Ba4N2HI (space group R-3m) by r2SCAN+rVV10 → electron DOS effective mass 1.7 m_0, electron effective density of states (Nc) at 300 K 5.6e+19 per cm³, energy separation between the two lowest conduction bands 0.16 eV, hole effective mass m$_{h}$* 1.9 m_0, hole DOS mass m$_{dh}$ 5.0 m_0, effective density of states at the valence band edge at 300 K 2.8e+20 per cm³
triclinic C$_{30}$H$_{16}$N$_{4}$ (space group P$\bar{1}$) by r2SCAN+rVV10 → electron DOS effective mass 3.3 m_0, electron effective density of states (Nc) at 300 K 1.5e+20 per cm³, energy separation between the two lowest conduction bands 2.25 eV, hole effective mass m$_{h}$* 3.6 m_0, hole DOS mass m$_{dh}$ 4.7 m_0, effective density of states at the valence band edge at 300 K 2.5e+20 per cm³